Computed values

According to PBEsol, Ir3Ge7-type molybdenum antimonide has a volume per atom of 21.7 Å3/atom. At the LDA level, Si3GeSn2 in Imm2 (+2% biaxial strain in the (001) plane, other dimensions held) (remark: doubtful) shows a N(E) within ~0.2 eV of EF of 0.042 states/eV per atom. At the SCAN level, tetragonal Ga2STe in P4/mmm shows a N(E) within ~0.2 eV of EF of 0.305 states/eV per atom and a mean Fermi speed of 9.757 10⁵ m/s. At the r²SCAN level, trigonal Au7Bi3In3Sn2 in P3m1 shows a N(E) within ~0.4 eV of EF of 0.404 states/eV per atom.